formula	symmetry	system	theory	result	experiment
TlAgLu2	Fm-3m	Au_{Ag}, 12.5% Au	PBEsol	DOS within ~0.4 eV of E_F 0.696 states/eV per atom	-
D03 triiron aluminide	-	-	PBE	DOS within ~0.4 eV of E_F 0.984 states/eV per atom; spin polarisation near the Fermi level -22.50 %; largest on-site spin moment 2.265 μ_B	ordered moment = 1.46 μB (for Fe, Fe II site, average)
Hf2Ge	I4/mcm	neutral V_{Hf}, 24-atom cell	PBEsol	DOS within ~0.4 eV of E_F 0.655 states/eV per atom	-
MoWGeSi3	P2_1/m	neutral V_{Si} (next to 2 Ge, 2 Mo, 3 Si and 3 W), 24-atom cell	PBE	DOS within ~0.4 eV of E_F 0.383 states/eV per atom	-
Al4CuPt	I422	-	rSCAN	DOS within ~0.4 eV of E_F 0.346 states/eV per atom	-
NbSiC2	P6_3mc	neutral Si_{Nb}, 32-atom cell	r2SCAN	DOS within ~0.4 eV of E_F 0.348 states/eV per atom	-
fluorite-type LuH2	Fm-3m	neutral C interstitial, 24-atom cell	PBEsol	DOS within ~0.4 eV of E_F 0.130 states/eV per atom	-
RuO2	P42/mnm	neutral Ru vacancy, 24-atom cell	PW91	DOS within ~0.4 eV of E_F 0.542 states/eV per atom	-